Computed values

SevenNet-0 (machine-learned potential) predicts that ZnNiZr2 (space group P4/mmm) has a softest optical mode frequency at q = 0 (negative if unstable) of 71.03 cm-1.

hybrid DFT (HSE06) gives GaSiCN (space group P3m1) (fixed AlSiCN cell) a calculated Eg^dir of 4.481 eV.

MACE-MPA-0 (machine-learned potential) predicts that Ba2In2O5 (barium indate) (space group P4/mmm) has a softest optical mode frequency at q = 0 (negative if unstable) of 38.59 cm-1.

SevenNet-l3i5 (machine-learned potential) gives Lu2B (space group Fm-3m) a bulk modulus B0 of 86 GPa.

SevenNet-0 (machine-learned potential) predicts that ordered Mg0.75Cd0.25O (space group P-43m) has an E_form of -2.22 eV per atom.

PET-OMat-S (machine-learned potential) predicts that LaPdTe (space group P-6m2) has a bulk modulus B0 of 77 GPa.

EAM (force field) gives WPt2Cu (space group P4/mmm) a softest optical mode frequency at q = 0 (negative if unstable) of 70.39 cm-1.

DFT (PBEsol) gives ordered HfSi1.5Ge2.5 (space group R3m) (remark: doubtful: the gap is so narrow that the bands may be crossed or inverted) a calculated Eg of 0.07 eV.

HISS predicts that Cd2MgS2Te (space group P3m1) (at p = 6 GPa) has a softest optical mode frequency at q = 0 (negative if unstable) of 26.40 cm-1.

DFT (PBEsol) predicts that ordered Mg0.5Zn0.5O (space group C2/m) (-1% [010] uniaxial strain) has a cell volume per atom of 9.5 A^3/atom.

optB86b-vdW gives Nb3VSn2 (space group Amm2) (remark: doubtful: it includes the strain energy of another functional's geometry) an E_form of -0.14 eV per atom.

optB86b-vdW gives NiO2F2 (space group P-1) (-2.4% [010] uniaxial strain) a calculated Eg^dir of 0.850 eV.